reaction Co(EtCp)* + H* → Co* + EtCpH* on Si-terminated CoSi2(111), EtCpH: 1-ethylcyclopentadiene | harmonic transition-state theory on rev-vdW-DF2 (remark: this method missed its lab check on barriers; the saddle is only one stage's, and another may be higher; DFT didn't follow the whole path; the saddle is mainly another motion than the bond's breaking) | log10 of the forward rate constant in s⁻¹ at 200 °C, per site at unit coverages: -7.7 | log10 of the forward rate constant in s⁻¹ at 300 °C, per site at unit coverages: -4.1 | log10 of the forward rate constant in s⁻¹ at 400 °C, per site at unit coverages: -1.5 | log10(k_rev/s⁻¹) at 300 °C, per site at unit coverages: 6.9